Computed values

r2SCAN+rVV10 run on bare Ti(0001), reaction CoCp(CO)2 → Co(C5H5)(CO)* + CO* (dissociative adsorption), 1.19 nm² cell (remark: not checked against measurements; may bind too weakly, as it quenches the slab's magnetism in r2SCAN+rVV10; r2SCAN+rVV10's magnetism here may be an artefact) finished: E_ads of the unreacted molecule (negative = bound) = -7.35 eV
r2SCAN+rVV10 run on clean (100) surface of TiN, N atom (bonded to 2 C and Hf) of intact adsorbed Hf(NEtMe)4, coverage = 0.56/nm2 finished: bond distance R(N–C) = 1.45 angstrom, bond distance R(N–Hf) = 2.11 angstrom, height above the topmost non-hydrogen atom of the adsorbate-free surface = 4.5 angstrom